Relaxed structures from a DFT study of Si2Cl6 adsorbed on Co/Si-terminated CoSi(100) precovered with 2.6 Me-amd per nm²

They can include metastable forms and reference structures, such as a clean host or a free molecule. Learned potentials proposed many of the starting structures, and made any amorphous part.

A slab (C16Cl6Co64H36N8Si66), relaxed in rev-vdW-DF2 with the first 64 atoms held:
196
Lattice="12.4992 0 0 0 12.4992 0 0 0 30" pbc="T T F"
Co 0 2.219 6
Co 6.25 2.219 6
Co 3.125 5.344 6
Co 9.374 5.344 6
Co 0 8.469 6
Co 6.25 8.469 6
Co 3.125 11.594 6
Co 9.374 11.594 6
Si 0.983 0 6.055
Si 7.232 0 6.055
Si 4.107 3.125 6.055
Si 10.357 3.125 6.055
Si 0.983 6.25 6.055
Si 7.232 6.25 6.055
Si 4.107 9.374 6.055
Si 10.357 9.374 6.055
Si 4.687 0.58 6.874
Si 10.937 0.58 6.874
Co 2.468 1.562 6.929
Co 8.718 1.562 6.929
Si 1.562 3.704 6.874
Si 7.812 3.704 6.874
Co 5.593 4.687 6.929
Co 11.842 4.687 6.929
Si 4.687 6.829 6.874
Si 10.937 6.829 6.874
Co 2.468 7.812 6.929
Co 8.718 7.812 6.929
Si 1.562 9.954 6.874
Si 7.812 9.954 6.874
Co 5.593 10.937 6.929
Co 11.842 10.937 6.929
Co 4.687 2.468 8.21
Co 10.937 2.468 8.21
Co 1.562 5.593 8.21
Co 7.812 5.593 8.21
Co 4.687 8.718 8.21
Co 10.937 8.718 8.21
Co 1.562 11.842 8.21
Co 7.812 11.842 8.21
Si 0.58 1.562 8.264
Si 6.829 1.562 8.264
Si 3.704 4.687 8.264
Si 9.954 4.687 8.264
Si 0.58 7.812 8.264
Si 6.829 7.812 8.264
Si 3.704 10.937 8.264
Si 9.954 10.937 8.264
Co 5.344 0 9.139
Co 11.594 0 9.139
Si 3.125 0.983 9.084
Si 9.374 0.983 9.084
Co 2.219 3.125 9.139
Co 8.469 3.125 9.139
Si 0 4.107 9.084
Si 6.25 4.107 9.084
Co 5.344 6.25 9.139
Co 11.594 6.25 9.139
Si 3.125 7.232 9.084
Si 9.374 7.232 9.084
Co 2.219 9.374 9.139
Co 8.469 9.374 9.139
Si 0 10.357 9.084
Si 6.25 10.357 9.084
Co 0.016 2.236 10.424
Co 6.266 2.224 10.418
Co 3.138 5.345 10.424
Co 9.391 5.346 10.424
Co 6.267 8.448 10.415
Co 0.019 8.475 10.424
Co 3.142 11.591 10.418
Co 9.398 11.599 10.42
Si 7.24 0.004 10.476
Si 4.115 3.129 10.495
Si 10.353 3.129 10.492
Si 7.237 6.225 10.503
Si 0.985 6.252 10.486
Si 4.111 9.359 10.466
Si 10.361 9.373 10.492
Si 0.985 12.492 10.488
Si 4.695 0.569 11.285
Si 10.948 0.554 11.322
Co 8.738 1.533 11.34
Co 2.466 1.578 11.331
Si 1.566 3.693 11.32
Si 7.836 3.679 11.331
Co 11.837 4.705 11.346
Si 4.72 6.782 11.323
Si 10.947 6.82 11.323
Co 2.471 7.802 11.33
Co 8.737 7.758 11.329
Si 1.581 9.931 11.328
Si 7.816 9.935 11.269
Co 5.603 10.901 11.275
Co 5.616 4.648 11.359
Co 11.858 10.912 11.357
Co 4.71 2.451 12.6
Co 10.966 2.466 12.581
Co 1.594 5.552 12.598
Co 7.849 5.579 12.619
Co 4.729 8.708 12.561
Co 10.963 8.716 12.578
Co 1.587 11.83 12.589
Co 7.849 11.842 12.559
Si 0.6 1.549 12.754
Si 6.855 1.551 12.802
Si 3.71 4.596 12.819
Si 9.966 4.692 12.845
Si 6.834 7.743 12.804
Si 0.59 7.8 12.806
Si 3.722 10.893 12.782
Si 9.996 10.938 12.855
Co 8.445 9.334 13.324
Si 3.212 7.146 13.418
Si 6.336 10.297 13.408
Co 5.337 12.422 13.376
Si 3.209 0.87 13.455
Co 8.554 2.998 13.47
Si 0.002 4.05 13.486
Co 5.337 6.095 13.53
Co 2.281 9.267 13.526
Co 11.653 12.441 13.453
Si 9.428 0.853 13.613
Si 6.357 3.984 13.64
Co 11.614 6.182 13.566
Si 9.475 7.193 13.602
Si 0.087 10.229 13.624
Co 2.106 2.984 13.777
N 8.939 0.69 15.379
H 6.304 1.669 15.359
N 8.814 2.974 15.401
N 5.972 3.735 15.419
N 9.397 7.239 15.436
H 7.377 7.706 15.435
N 2.318 9.717 15.412
H 4.4 9.698 15.394
N 0.03 9.949 15.437
H 8.732 11.115 15.36
H 8.333 4.988 15.507
N 5.432 5.967 15.464
N 11.619 6.62 15.459
H 1.14 7.167 15.535
H 10.466 9.738 15.542
Cl 12.125 0.608 15.602
H 5.249 8.019 15.649
Si 1.455 2.042 15.725
Cl 2.843 3.989 15.829
H 9.99 4.595 16.008
C 8.917 1.852 16.084
C 5.931 2.428 16.061
C 8.942 4.261 16.054
C 5.606 4.829 16.117
H 0.809 5.522 16.091
C 0.427 6.55 16.105
C 10.541 6.992 16.128
C 1.21 9.945 16.097
C 3.593 9.907 16.1
C 8.594 11.95 16.058
C 5.015 7.124 16.228
C 8.196 7.636 16.158
C 11.297 10.032 16.198
H 4.898 2.16 16.327
H 3.919 7.106 16.389
H 3.718 10.947 16.432
H 7.528 11.946 16.354
H 8.306 8.622 16.646
H 11.116 11.05 16.572
Cl 2.809 0.657 16.682
H 7.911 6.895 16.924
H 6.556 2.395 16.964
H 3.698 9.243 16.971
H 9.21 11.772 16.953
H 8.618 4.253 17.107
H 0.426 6.91 17.143
H 11.327 9.351 17.055
H 5.51 7.208 17.21
C 9.01 1.755 17.583
C 5.424 4.756 17.611
C 10.454 7.087 17.631
C 1.201 10.165 17.586
H 9.945 1.247 17.863
Si 0.749 2.649 17.934
H 4.533 5.314 17.924
H 0.497 10.961 17.857
H 8.178 1.153 17.98
H 5.303 3.728 17.96
H 9.811 6.271 18
H 9.985 8.026 17.952
H 2.185 10.447 17.966
H 9.001 2.727 18.08
Cl 11.715 4.048 18.073
H 6.298 5.196 18.124
H 11.419 6.986 18.129
H 0.887 9.242 18.103
Cl 0.026 1.013 19.022
Cl 2.265 3.399 19.144

A slab (C16Cl6Co64H36N8Si66), relaxed in rev-vdW-DF2 with the first 64 atoms held:
196
Lattice="12.4992 0 0 0 12.4992 0 0 0 30" pbc="T T F"
Co 0 2.219 6
Co 6.25 2.219 6
Co 3.125 5.344 6
Co 9.374 5.344 6
Co 0 8.469 6
Co 6.25 8.469 6
Co 3.125 11.594 6
Co 9.374 11.594 6
Si 0.983 0 6.055
Si 7.232 0 6.055
Si 4.107 3.125 6.055
Si 10.357 3.125 6.055
Si 0.983 6.25 6.055
Si 7.232 6.25 6.055
Si 4.107 9.374 6.055
Si 10.357 9.374 6.055
Si 4.687 0.58 6.874
Si 10.937 0.58 6.874
Co 2.468 1.562 6.929
Co 8.718 1.562 6.929
Si 1.562 3.704 6.874
Si 7.812 3.704 6.874
Co 5.593 4.687 6.929
Co 11.842 4.687 6.929
Si 4.687 6.829 6.874
Si 10.937 6.829 6.874
Co 2.468 7.812 6.929
Co 8.718 7.812 6.929
Si 1.562 9.954 6.874
Si 7.812 9.954 6.874
Co 5.593 10.937 6.929
Co 11.842 10.937 6.929
Co 4.687 2.468 8.21
Co 10.937 2.468 8.21
Co 1.562 5.593 8.21
Co 7.812 5.593 8.21
Co 4.687 8.718 8.21
Co 10.937 8.718 8.21
Co 1.562 11.842 8.21
Co 7.812 11.842 8.21
Si 0.58 1.562 8.264
Si 6.829 1.562 8.264
Si 3.704 4.687 8.264
Si 9.954 4.687 8.264
Si 0.58 7.812 8.264
Si 6.829 7.812 8.264
Si 3.704 10.937 8.264
Si 9.954 10.937 8.264
Co 5.344 0 9.139
Co 11.594 0 9.139
Si 3.125 0.983 9.084
Si 9.374 0.983 9.084
Co 2.219 3.125 9.139
Co 8.469 3.125 9.139
Si 0 4.107 9.084
Si 6.25 4.107 9.084
Co 5.344 6.25 9.139
Co 11.594 6.25 9.139
Si 3.125 7.232 9.084
Si 9.374 7.232 9.084
Co 2.219 9.374 9.139
Co 8.469 9.374 9.139
Si 0 10.357 9.084
Si 6.25 10.357 9.084
Co 0.015 2.215 10.423
Co 6.267 2.227 10.423
Co 3.14 5.34 10.422
Co 9.393 5.353 10.423
Co 0.018 8.477 10.424
Co 6.265 8.465 10.422
Co 3.142 11.601 10.424
Co 9.389 11.59 10.423
Si 0.985 0.007 10.486
Si 4.11 3.132 10.486
Si 10.36 3.11 10.495
Si 0.985 6.234 10.496
Si 7.235 6.257 10.485
Si 4.109 9.359 10.495
Si 10.36 9.382 10.486
Si 7.234 12.484 10.495
Si 4.706 0.57 11.285
Si 10.949 0.554 11.33
Co 8.737 1.511 11.319
Co 2.475 1.562 11.337
Si 1.574 3.679 11.331
Si 7.832 3.695 11.283
Co 11.862 4.636 11.319
Co 5.601 4.686 11.334
Si 4.701 6.803 11.329
Si 10.957 6.821 11.286
Co 2.487 7.76 11.32
Co 8.726 7.812 11.336
Si 1.582 9.944 11.287
Si 7.824 9.93 11.33
Co 5.612 10.886 11.319
Co 11.85 10.936 11.338
Co 10.96 2.449 12.595
Co 4.735 2.491 12.591
Co 1.586 5.573 12.596
Co 7.862 5.616 12.588
Co 4.71 8.698 12.594
Co 10.985 8.741 12.592
Co 7.834 11.823 12.596
Co 1.609 11.866 12.592
Si 0.574 1.535 12.828
Si 6.876 1.538 12.835
Si 3.7 4.659 12.826
Si 10.002 4.664 12.835
Si 0.627 7.788 12.84
Si 6.825 7.785 12.825
Si 3.751 10.913 12.836
Si 9.948 10.909 12.828
Co 8.481 3.08 13.347
Co 5.354 12.454 13.35
Si 3.245 0.898 13.438
Si 6.372 4.021 13.433
Co 11.605 6.204 13.351
Si 9.495 7.149 13.437
Co 2.231 9.327 13.352
Si 0.12 10.272 13.439
Co 2.234 2.996 13.55
Co 5.367 6.118 13.54
Co 8.483 9.247 13.547
Co 11.608 12.371 13.547
Si 9.453 0.892 13.599
Si 0.079 4.017 13.604
Si 3.21 7.137 13.596
Si 6.325 10.266 13.599
N 9.335 0.776 15.442
N 12.457 3.881 15.447
N 5.339 6.408 15.449
N 3.1 6.995 15.435
N 6.204 10.139 15.441
N 11.568 0.168 15.454
H 7.251 0.857 15.463
H 4.228 2.802 15.532
N 2.193 3.282 15.46
H 10.373 3.953 15.454
H 7.366 5.894 15.524
H 1.014 6.997 15.465
H 10.46 9.001 15.547
N 8.441 9.543 15.455
H 4.119 10.191 15.461
H 1.085 12.113 15.544
C 10.488 0.553 16.118
C 1.108 3.649 16.127
C 4.255 6.778 16.112
C 7.357 9.919 16.119
C 8.087 1.017 16.161
C 3.427 3.086 16.223
C 11.203 4.118 16.157
C 6.577 6.225 16.208
C 1.849 7.197 16.156
C 9.673 9.355 16.221
C 4.953 10.356 16.161
C 0.298 12.463 16.221
H 8.011 2.05 16.547
H 11.118 5.152 16.538
H 1.734 8.23 16.532
H 4.862 11.385 16.557
H 0.656 0.901 16.686
H 3.744 4.01 16.739
H 6.918 7.168 16.673
H 10.025 10.301 16.674
H 7.962 0.312 16.998
H 3.318 2.282 16.977
H 11.073 3.417 16.996
H 6.462 5.462 17.001
H 1.757 6.498 17.002
H 9.541 8.609 17.026
H 4.838 9.643 16.992
H 0.159 11.707 17.015
C 10.528 0.743 17.615
C 1.143 3.805 17.628
C 4.28 6.961 17.61
C 7.395 10.104 17.617
H 11.46 1.236 17.921
H 2.042 4.356 17.939
H 5.227 7.41 17.935
H 8.319 10.613 17.92
H 9.686 1.343 17.975
H 0.267 4.336 18.011
H 3.462 7.601 17.952
H 6.543 10.69 17.98
H 1.194 2.82 18.124
H 4.193 5.991 18.13
H 7.388 9.13 18.137
H 10.503 12.269 18.135
Cl 11.815 7.362 18.569
Cl 2.162 10.36 18.723
Cl 10.549 10.071 20.073
Si 11.917 8.55 20.23
Si 1.565 9.458 20.461
Cl 2.871 7.951 20.937
Cl 11.492 7.439 21.899
Cl 1.54 10.839 21.975

A slab (C16Cl6Co64H36N8Si66), relaxed in rev-vdW-DF2 with the first 64 atoms held:
196
Lattice="12.4992 0 0 0 12.4992 0 0 0 32.5" pbc="T T F"
Co 0 2.219 6
Co 6.25 2.219 6
Co 3.125 5.344 6
Co 9.374 5.344 6
Co 0 8.469 6
Co 6.25 8.469 6
Co 3.125 11.594 6
Co 9.374 11.594 6
Si 0.983 0 6.055
Si 7.232 0 6.055
Si 4.107 3.125 6.055
Si 10.357 3.125 6.055
Si 0.983 6.25 6.055
Si 7.232 6.25 6.055
Si 4.107 9.374 6.055
Si 10.357 9.374 6.055
Si 4.687 0.58 6.874
Si 10.937 0.58 6.874
Co 2.468 1.562 6.929
Co 8.718 1.562 6.929
Si 1.562 3.704 6.874
Si 7.812 3.704 6.874
Co 5.593 4.687 6.929
Co 11.842 4.687 6.929
Si 4.687 6.829 6.874
Si 10.937 6.829 6.874
Co 2.468 7.812 6.929
Co 8.718 7.812 6.929
Si 1.562 9.954 6.874
Si 7.812 9.954 6.874
Co 5.593 10.937 6.929
Co 11.842 10.937 6.929
Co 4.687 2.468 8.21
Co 10.937 2.468 8.21
Co 1.562 5.593 8.21
Co 7.812 5.593 8.21
Co 4.687 8.718 8.21
Co 10.937 8.718 8.21
Co 1.562 11.842 8.21
Co 7.812 11.842 8.21
Si 0.58 1.562 8.264
Si 6.829 1.562 8.264
Si 3.704 4.687 8.264
Si 9.954 4.687 8.264
Si 0.58 7.812 8.264
Si 6.829 7.812 8.264
Si 3.704 10.937 8.264
Si 9.954 10.937 8.264
Co 5.344 0 9.139
Co 11.594 0 9.139
Si 3.125 0.983 9.084
Si 9.374 0.983 9.084
Co 2.219 3.125 9.139
Co 8.469 3.125 9.139
Si 0 4.107 9.084
Si 6.25 4.107 9.084
Co 5.344 6.25 9.139
Co 11.594 6.25 9.139
Si 3.125 7.232 9.084
Si 9.374 7.232 9.084
Co 2.219 9.374 9.139
Co 8.469 9.374 9.139
Si 0 10.357 9.084
Si 6.25 10.357 9.084
Co 0.018 2.203 10.417
Co 6.265 2.214 10.419
Co 3.14 5.349 10.422
Co 9.382 5.338 10.421
Co 0.018 8.485 10.425
Co 6.262 8.484 10.427
Co 3.143 11.592 10.429
Co 9.395 11.605 10.427
Si 7.236 0.001 10.49
Si 4.106 3.107 10.483
Si 10.362 3.116 10.467
Si 7.224 6.246 10.491
Si 0.987 6.261 10.479
Si 4.105 9.372 10.512
Si 10.365 9.383 10.496
Si 0.991 12.478 10.506
Si 4.705 0.554 11.331
Si 10.972 0.552 11.327
Co 2.49 1.51 11.329
Co 8.717 1.569 11.331
Si 1.564 3.688 11.274
Si 7.822 3.685 11.316
Co 5.607 4.631 11.318
Co 11.853 4.66 11.279
Si 4.694 6.815 11.294
Si 10.939 6.82 11.29
Co 2.484 7.792 11.349
Co 8.726 7.781 11.305
Si 1.59 9.938 11.342
Si 7.83 9.941 11.305
Co 5.603 10.931 11.358
Co 11.869 10.915 11.368
Co 4.715 2.459 12.577
Co 10.98 2.479 12.57
Co 1.585 5.605 12.571
Co 7.824 5.579 12.587
Co 4.725 8.7 12.623
Co 10.979 8.712 12.594
Co 1.613 11.849 12.635
Co 7.877 11.859 12.604
Si 0.593 1.508 12.811
Si 6.838 1.552 12.827
Si 3.715 4.682 12.808
Si 9.966 4.658 12.768
Si 0.612 7.804 12.819
Si 3.722 10.927 12.845
Si 9.996 10.903 12.825
Si 6.864 7.782 12.887
Co 2.196 3.085 13.339
Co 5.355 6.176 13.336
Si 9.459 0.951 13.423
Si 0.084 4.053 13.417
Co 11.577 6.18 13.387
Co 8.478 9.312 13.406
Co 8.503 3.054 13.54
Si 9.453 7.163 13.458
Co 2.28 9.267 13.497
Si 6.36 10.269 13.466
Co 11.591 12.395 13.549
Si 3.248 0.941 13.611
Si 6.321 3.988 13.569
Si 3.188 7.109 13.614
Si 0.106 10.27 13.645
Co 5.386 12.391 13.553
N 5.428 0.278 15.447
H 10.611 3.546 15.442
N 8.525 3.62 15.41
N 6.244 3.947 15.413
H 2.321 4.931 15.401
N 2.811 6.962 15.427
H 0.12 7.982 15.393
N 2.572 9.251 15.43
N 12.063 9.992 15.407
N 3.233 1.013 15.462
H 1.18 1.312 15.524
H 4.179 3.797 15.499
H 2.183 11.286 15.54
H 7.406 12.096 15.524
N 11.514 12.228 15.483
H 11.484 1.787 15.737
C 12.089 8.685 16.048
C 4.397 0.77 16.115
C 9.795 3.907 16.072
C 7.431 3.996 16.056
C 4.997 4.188 16.121
C 2.248 5.788 16.084
C 2.792 8.145 16.105
C 11.587 11.055 16.092
C 6.678 0.079 16.185
C 2.034 1.377 16.21
H 9.948 4.995 16.202
H 11.07 8.282 16.194
C 2.651 10.511 16.154
C 11.139 0.894 16.268
H 4.818 5.264 16.289
H 1.171 5.931 16.295
H 3.704 10.802 16.322
H 10.039 0.985 16.373
H 7.113 1.043 16.513
H 2.074 2.41 16.604
H 1.847 0.684 17.048
H 2.756 5.535 17.03
H 0.112 8.714 17.019
H 9.868 3.425 17.063
H 4.97 3.661 17.087
H 2.133 10.466 17.13
H 6.532 11.933 17.071
H 11.594 0.897 17.275
H 8.16 5.451 17.448
C 7.516 4.556 17.453
C 11.129 10.868 17.517
C 4.488 1.029 17.599
C 3.088 8.159 17.584
H 10.667 9.882 17.646
H 6.538 4.85 17.844
H 3.848 8.926 17.804
H 10.392 11.627 17.801
H 5.459 1.468 17.862
H 3.698 1.702 17.949
H 3.476 7.191 17.92
H 4.401 0.083 18.163
H 7.973 3.838 18.152
H 2.198 8.4 18.191
H 11.974 10.93 18.225
Cl 6.938 9.755 19.682
Cl 4.107 10.964 20.979
Cl 4.734 7.678 21.101
Si 5.574 9.545 21.195
Si 6.625 9.812 23.273
Cl 7.49 11.666 23.367
Cl 8.068 8.373 23.482
Cl 5.244 9.622 24.772

A slab (C16Cl6Co64H36N8Si66), relaxed in rev-vdW-DF2 with the first 64 atoms held:
196
Lattice="12.4992 0 0 0 12.4992 0 0 0 32.5" pbc="T T F"
Co 0 2.219 6
Co 6.25 2.219 6
Co 3.125 5.344 6
Co 9.374 5.344 6
Co 0 8.469 6
Co 6.25 8.469 6
Co 3.125 11.594 6
Co 9.374 11.594 6
Si 0.983 0 6.055
Si 7.232 0 6.055
Si 4.107 3.125 6.055
Si 10.357 3.125 6.055
Si 0.983 6.25 6.055
Si 7.232 6.25 6.055
Si 4.107 9.374 6.055
Si 10.357 9.374 6.055
Si 4.687 0.58 6.874
Si 10.937 0.58 6.874
Co 2.468 1.562 6.929
Co 8.718 1.562 6.929
Si 1.562 3.704 6.874
Si 7.812 3.704 6.874
Co 5.593 4.687 6.929
Co 11.842 4.687 6.929
Si 4.687 6.829 6.874
Si 10.937 6.829 6.874
Co 2.468 7.812 6.929
Co 8.718 7.812 6.929
Si 1.562 9.954 6.874
Si 7.812 9.954 6.874
Co 5.593 10.937 6.929
Co 11.842 10.937 6.929
Co 4.687 2.468 8.21
Co 10.937 2.468 8.21
Co 1.562 5.593 8.21
Co 7.812 5.593 8.21
Co 4.687 8.718 8.21
Co 10.937 8.718 8.21
Co 1.562 11.842 8.21
Co 7.812 11.842 8.21
Si 0.58 1.562 8.264
Si 6.829 1.562 8.264
Si 3.704 4.687 8.264
Si 9.954 4.687 8.264
Si 0.58 7.812 8.264
Si 6.829 7.812 8.264
Si 3.704 10.937 8.264
Si 9.954 10.937 8.264
Co 5.344 0 9.139
Co 11.594 0 9.139
Si 3.125 0.983 9.084
Si 9.374 0.983 9.084
Co 2.219 3.125 9.139
Co 8.469 3.125 9.139
Si 0 4.107 9.084
Si 6.25 4.107 9.084
Co 5.344 6.25 9.139
Co 11.594 6.25 9.139
Si 3.125 7.232 9.084
Si 9.374 7.232 9.084
Co 2.219 9.374 9.139
Co 8.469 9.374 9.139
Si 0 10.357 9.084
Si 6.25 10.357 9.084
Co 0.012 2.234 10.427
Co 6.267 2.235 10.425
Co 9.392 5.342 10.428
Co 3.145 5.355 10.427
Co 0.015 8.464 10.419
Co 6.267 8.452 10.418
Co 3.132 11.588 10.42
Co 9.389 11.598 10.422
Si 7.237 0.011 10.479
Si 4.115 3.134 10.495
Si 10.354 3.123 10.512
Si 7.241 6.229 10.505
Si 0.986 6.251 10.49
Si 4.112 9.365 10.466
Si 10.356 9.356 10.483
Si 0.974 12.496 10.491
Si 4.69 0.57 11.289
Si 10.944 0.565 11.295
Co 2.476 1.531 11.305
Co 8.734 1.542 11.348
Si 1.58 3.691 11.304
Si 7.839 3.688 11.342
Si 4.723 6.802 11.327
Si 10.954 6.804 11.331
Co 2.467 7.819 11.33
Co 8.74 7.759 11.328
Si 1.571 9.935 11.315
Si 7.814 9.937 11.274
Co 5.603 10.909 11.278
Co 11.856 10.881 11.317
Co 5.619 4.666 11.368
Co 11.853 4.682 11.357
Co 4.728 2.461 12.592
Co 10.974 2.451 12.624
Co 1.627 5.61 12.604
Co 7.862 5.598 12.634
Co 4.731 8.73 12.569
Co 10.964 8.709 12.577
Co 1.574 11.829 12.587
Co 7.834 11.853 12.569
Si 6.86 1.554 12.816
Si 3.746 4.653 12.824
Si 9.971 4.677 12.846
Si 0.588 7.802 12.826
Si 6.843 7.758 12.811
Si 3.716 10.908 12.767
Si 9.964 10.932 12.808
Si 0.614 1.532 12.888
Co 8.446 9.333 13.339
Co 11.604 12.425 13.338
Co 2.228 3.063 13.405
Si 3.208 7.202 13.423
Si 6.333 10.301 13.416
Co 5.327 12.429 13.386
Si 3.203 0.913 13.458
Co 8.527 3.015 13.495
Si 0.109 4.019 13.465
Co 5.342 6.146 13.548
Co 2.253 9.304 13.539
Si 9.436 0.859 13.615
Si 6.353 4.02 13.642
Co 11.635 6.142 13.551
Si 9.497 7.191 13.612
Si 0.071 10.238 13.569
N 9.049 0.708 15.427
H 6.352 1.728 15.389
N 8.808 2.997 15.427
N 5.81 3.743 15.404
N 11.678 6.527 15.444
H 4.36 9.782 15.444
N 2.275 9.869 15.408
N 12.493 10.195 15.413
H 8.557 11.178 15.386
H 8.422 5.033 15.533
H 1.164 5.865 15.513
N 5.27 5.98 15.482
N 9.481 7.257 15.464
H 7.43 7.559 15.521
H 10.43 10.031 15.505
H 5.258 8.039 15.736
C 5.824 2.434 16.042
C 9.019 1.89 16.104
C 8.887 4.257 16.149
C 5.341 4.807 16.091
C 10.645 7.01 16.116
C 1.182 10.244 16.056
C 3.546 10.155 16.07
C 11.248 10.423 16.127
C 8.49 12.028 16.078
H 4.801 2.039 16.181
C 0.43 6.326 16.181
C 8.281 7.616 16.21
H 3.705 11.243 16.188
H 9.94 4.546 16.319
C 4.901 7.149 16.266
H 11.063 11.497 16.303
H 7.416 12.169 16.301
H 3.802 7.25 16.364
H 0.853 7.287 16.531
H 8.322 8.644 16.616
H 6.34 2.456 17.017
H 8.089 6.915 17.041
H 9.008 11.762 17.016
H 8.367 4.216 17.123
H 0.287 5.66 17.052
H 3.615 9.682 17.066
H 11.228 9.89 17.089
H 5.351 7.148 17.274
C 4.889 4.617 17.517
C 1.268 10.8 17.456
H 1.944 11.669 17.463
C 9.298 1.911 17.586
H 4.377 3.652 17.63
C 10.732 7.248 17.604
H 10.103 2.631 17.796
H 4.194 5.405 17.827
H 0.296 11.131 17.833
H 9.616 0.928 17.948
H 11.699 7.691 17.877
H 9.936 7.908 17.963
H 8.42 2.226 18.175
H 5.743 4.619 18.215
H 10.652 6.292 18.151
H 1.685 10.063 18.16
Cl 0.9 5.137 19.949
Cl 10.984 3.029 20.886
Si 0.325 3.788 21.379
Cl 1.689 2.263 21.474
Cl 11.291 6.352 23.339
Si 0.187 4.857 23.456
Cl 2.01 5.656 23.937
Cl 12.129 3.508 24.892
